[Au(SO₄)(OH)(H₂O)₂] (solvent: water), square planar, singlet, ligand bound by 1 sulfuryl O; ligand, in any protonation state: sulfate / B3LYP-D4/C-PCM with 12 explicit outer waters / mean d(Au–Osulfuryl): 1.997 Å / average Au–OH bond length: 1.965 Å / average gold–water bond length: 2.034 Å / number of H-bonds donated by the solute to the outer waters: 4 / number of H-bonds accepted from outer-shell waters: 5